DFT results

compound; space group; system; functional; remark; surface energy [J/m2]
tetragonal MgLaCu2Al; I-4m2, no. 119; (100) surface, 8.3 Å thick film; hybrid DFT (HSE06); doubtful: it includes the strain energy of another functional's geometry; 1.08